First-principles data

According to HSE06 (partly with r2SCAN force constants) + T-matrix, a Be-on-Ga substitution (Be(Ga)) in hexagonal GaN (charge state -1) (remark: not checked against measurements; the defect's scattering is probably a little low; a charged defect's resonance can depend on the cell's size) has a lowest resonant phonon-scattering frequency, sharp or broad, from the scattering phase shifts of 7.9 THz.

According to HSE06 (partly with r2SCAN force constants) + T-matrix, a Li interstitial (Liᵢ) in β-Ga₂O₃ in C2/m (charge state +1) (remark: not checked against measurements; the defect's scattering is probably a little low; a charged defect's resonance can depend on the cell's size) has a lowest resonant phonon-scattering frequency, sharp or broad, from the scattering phase shifts of 2.7 THz.

According to HSE06 (partly with r2SCAN force constants) + T-matrix, a P interstitial (Pᵢ) in rock-salt MgO (charge state +3) (remark: not checked against measurements; the defect's scattering is probably a little low; a charged defect's resonance can depend on the cell's size) has a lowest resonant phonon-scattering frequency, sharp or broad, from the scattering phase shifts of 4.9 THz.

According to PBEsol (partly with r2SCAN force constants) + T-matrix, a Fe interstitial (Feᵢ) in diamond (C) (charge state +1, 1 unpaired electron) (remark: not checked against measurements; leaves out scattering by the defect's spin or reorientation; from a small supercell, whose images affect the defect strongly) has a lowest resonant phonon-scattering frequency, sharp or broad, from the scattering phase shifts of 7.6 THz.

According to r2SCAN + T-matrix, a Ni-on-B substitution (Ni(B)) in zinc-blende BP (charge state +1) (remark: not checked against measurements; rough, as its electronic state depends on the k-points) has a lowest resonant phonon-scattering frequency, sharp or broad, from the scattering phase shifts of 4.3 THz.